DFT results

## ZrHfO4 [Cmmm], Fe incorporated on the Hf sublattice (Fe_Hf)
HSE06 results
remark: further charges may be stable
free-to-bound emission linewidth at room temperature (hole capture in charge state -2): 0.70 eV